Q: What does PBE give for Li2AgAl3O6 in C2/m, no. 12?
A: The electron effective mass is 0.45 mₑ.

Task: estimate the PBEsol result for ordered Na0.5Li0.5S in P63/mmc, no. 194.
Answer: electron effective mass 0.37 mₑ

Task: estimate the PBEsol result for Pb3ZnS3Se in Pm.
Answer: electron effective mass 0.78 mₑ

Task: estimate the PBEsol result for InBPSb in R3m.
Answer: electron effective mass 0.31 mₑ

Task: estimate the PBEsol result for Li3Sb in Fm-3m, no. 225 (+1.2% biaxial strain in the (111) plane).
Answer: electron effective mass 0.36 mₑ

Q: What does PBE give for ScInGaN3 in P3m1 (-2.4% biaxial strain in the (10-10) plane) (remark: doubtful)?
A: The electron effective mass is 0.18 mₑ.

Task: estimate the GLLB-SC result for Cd2HgF6 in C2/m, no. 12.
Answer: electron effective mass 0.49 mₑ

Q: What does r2SCAN give for TaNbO5 in Pm, no. 6 (+2% biaxial strain in the (001) plane) (remark: doubtful)?
A: The electron effective mass is 0.47 mₑ.

Q: What does LDA give for GeSi5C6 in P3m1, no. 156 (+3% uniaxial strain along [11-20], other dimensions held)?
A: The electron effective mass is 0.41 mₑ.

Task: estimate the PBE result for Mg4Zn3O7 in Imm2, no. 44 (+3% biaxial strain in the (010) plane, other dimensions held).
Answer: electron effective mass 0.25 mₑ

Task: estimate the PBEsol result for H4AsF in P63mc, no. 186.
Answer: electron effective mass 0.59 mₑ

Q: What does LDA (VWN) give for SrHfO3 in R3m, no. 160 (on the lattice of SrTiO3)?
A: The electron effective mass is 0.44 mₑ.

Task: estimate the mBJ result for LiAg7O4 in C2/m.
Answer: electron effective mass 0.86 mₑ

Q: What does PBE give for TiGeO4 in Pmmm, no. 47 (-1% uniaxial strain along [100])?
A: The electron effective mass is 0.50 mₑ.

Q: What does PBE give for CsO3Cl in Pmn21, no. 31?
A: The electron effective mass is 1.61 mₑ.

Task: estimate the PBE result for LiAgCl2 in P4/mmm, no. 123.
Answer: electron effective mass 0.31 mₑ

Q: What does PBE give for a two-dimensional crystal of BiSb5Te9 (+2% uniaxial strain along a shortest lattice vector, other dimensions held)?
A: The electron effective mass is 0.09 mₑ.

Task: estimate the PBE+D3 result for rutile SnO2 in P42/mnm (+2% uniaxial strain along [100]).
Answer: electron effective mass 0.17 mₑ
Measurements on unstrained SnO2 (P42/mnm) find an electron mass of 0.3 m_e (density-of-states).

Task: estimate the PBEsol result for ScInO3 in I4/mcm, no. 140.
Answer: electron effective mass 1.59 mₑ

Task: estimate the PBE result for ordered SrZr0.5Hf0.5O3 in Pmm2, no. 25.
Answer: electron effective mass 0.58 mₑ

Q: What does mBJ give for LiMg6GaO8 in P4/mmm, no. 123?
A: The electron effective mass is 0.54 mₑ.

Task: estimate the PBEsol result for AsAl2BN4 in Cm (at 4 GPa).
Answer: electron effective mass 1.04 mₑ

Q: What does r2SCAN give for Hf2TiSiO8 in I-4m2?
A: The electron effective mass is 1.75 mₑ.

Task: estimate the PBE result for a sheet of V2O5 (+1.2% uniaxial strain along a shortest lattice vector).
Answer: electron effective mass 2.22 mₑ

Task: estimate the PBE+D3(BJ) result for ordered WS1.25Se0.75 in Cm, no. 8 (+1% uniaxial strain along [001], other dimensions held) (remark: doubtful).
Answer: electron effective mass 0.44 mₑ

Q: What does PBE give for 1T-HfS2 in P-3m1, no. 164 (-1.5% biaxial strain in the (0001) plane)?
A: The electron effective mass is 0.48 mₑ.

Q: What does GFN1-xTB (tight binding) give for 4H-SiC in P63mc, no. 186 (+3% biaxial strain in the (0001) plane, other dimensions held)?
A: The electron effective mass is 0.56 mₑ.
Measurements on unstrained SiC (4H, P63mc) find an electron mass of 0.36 m_e (300 K).

Task: estimate the LDA result for beta-Si3N4 in P63/m (-1.5% uniaxial strain along [0001], other dimensions held) (remark: doubtful).
Answer: electron effective mass 0.68 mₑ
Experimentally, Si3N4 (amorphous) has an electron mass of 0.5 m_e (film, approximate value).

Q: What does r2SCAN give for BaPbTi2O6 in Pmm2, no. 25 (remark: doubtful)?
A: The electron effective mass is 0.76 mₑ.

Task: estimate the r2SCAN result for HfSi2O6 in C222, no. 21.
Answer: electron effective mass 0.56 mₑ

Task: estimate the PBE result for ordered In0.5Al0.5ScO3 in R3, no. 146 (+1% biaxial strain in the (0001) plane).
Answer: electron effective mass 0.49 mₑ

Q: What does rSCAN give for cubic LaAlO3 in Pm-3m (-1.2% biaxial strain in the (111) plane)?
A: The electron effective mass is 0.54 mₑ.